First-principles data

| Crystal | Symmetry | Case | Theory | Remark | ⁶⁷Zn isotropic hyperfine interaction A_iso [MHz] | Axial component (A∥ − A_iso)/2 of the ⁶⁷Zn hyperfine tensor [MHz] |
|---|---|---|---|---|---|---|
| wurtzite ZnO | P63mc | C on O's site, charge +1, spin 3/2, about C3v symmetry, nucleus: Zn with 4 O at 1.96 to 1.98 Å, 3.8 Å from the atom with the most spin, mean of 3 alike | r2SCAN on HSE06 geometries | this charge is never the stable one; the isotropic part lacks core polarization | -0.87 | 0.06 |
| InGaZnO₄ (indium gallium zinc oxide) | P2/m | Mn at the Ga position (Mn_Ga), Ga and Zn ordered in rows, charge +1, spin 3/2, about Cs symmetry, nucleus: Zn with 4 O at 1.96 to 2.04 Å, 3.36 Å from the atom with the most spin, mean of 2 alike | DD-PBE0 on HSE06 geometries | the isotropic part lacks core polarization | 2.87 | 0.24 |